- beta-GaS in P6₃/mmc, neutral Ga vacancy defect: r²SCAN+rVV10 net moment change per monovacancy (ΔM_vac) 0.00 μ_B
- monoclinic HgInGaSe₂S₂ in C2: DFT (r2SCAN) theoretical density 5.56 g/cm3, energy relative to the most stable decomposition products 18 meV per atom, cohesion energy 3.00 eV/atom
- monoclinic Sc₅Ta₂N₈ in C2/m: DFT (r2SCAN) theoretical density 6.57 g/cm3, energy relative to the most stable decomposition products 28 meV per atom, cohesion energy 6.83 eV/atom, DOS at EF 0.15 per eV per atom
- monoclinic Ba₂Sr₄C₉ in C2/m: DFT (r2SCAN) shear modulus of elasticity 21 GPa, modulus of elasticity 57 GPa